Calculated properties

| Compound | Space group | System | Method | Remark | Result |
|---|---|---|---|---|---|
| aqueous oxidation of the Si-Si bond of Si(SiH3)(NH2)(OH)-SiH3 (a cluster model of silicon with nitrogen) by peracetic acid | - | 3 further explicit waters, etchant at 1 mol/L, multistep oxidation | ωB97M-V/C-PCM//B3LYP-D4 | this method missed its lab check; the change with temperature is unreliable | log10 of the Eyring rate per bond in s⁻¹ (80 °C, 1 mol/L of etchant) 3.7 |
| ZnGaInO4 | #10 | N_O-V_In complex, Ga and Zn ordered in rows, charge +2, on the In site with 6 O at 2.15 to 2.21 Å and the O site with 1 Ga at 1.94 Å and 3 In at 2.21 to 2.23 Å | DFT (r2SCAN) | - | Bader charge of In (one atom 3.0 Å from the defect's centre) 1.89 e; Bader charge of O (one atom 3.1 Å from the defect's centre) -1.29 e; Bader charge of O (mean over 2 atoms 3.3 Å from the defect's centre) -1.25 e; Bader charge of O (one atom 3.4 Å from the defect's centre) -1.27 e; Bader charge of Ga (one atom 3.4 Å from the defect's centre) 1.93 e; Bader charge of In (one atom 3.5 Å from the defect's centre) 1.93 e |
| Al-terminated θ-CuAl2(110)/Si/Al2-terminated θ-CuAl2(110) junction with 8.2 Si atoms/nm² | - | listed from the bottom up, close-packed rows parallel | RPBE | the same calculation in r2SCAN missed its lab check; an idealized interface; the parted faces rebuild | work of separation (at the weakest cut) 1.33 J/m² |
| gas-phase electron-impact dissociative ionization CuH2 + e⁻ → H⁺ + CuH + 2e⁻ | - | - | CCSD(T)//ωB97X-D3(BJ) | not checked against measurements | thermochemical threshold energy at 0 K 14.81 eV |